Simulation summary

RuO₄ (C2/c, No. 15), -2% biaxial strain in the (001) plane | r2SCAN+D3(BJ) | strain energy 2.063 meV atom⁻¹ | mean in-plane stress (negative in compression) -0.844 GPa
σ-Ta2Al (P42/mnm), +1.2% biaxial strain in the (110) plane | PET-OMAD-S (machine-learned potential) | strain energy 4.832 meV atom⁻¹ | mean in-plane stress (negative in compression) 3.760 GPa
Na₂Ba₂UO₂S₄ (P-1, No. 2), +4.5% biaxial strain in the (001) plane, other dimensions held | PET-OMat-S (machine-learned potential) | strain energy 21.21 meV atom⁻¹ | mean in-plane stress (negative in compression) 2.784 GPa
TiTaCo (Fmmm, No. 69), +4.5% biaxial strain in the (010) plane, other dimensions held | EAM (force field) | strain energy 59.12 meV atom⁻¹ | mean in-plane stress (negative in compression) 12.41 GPa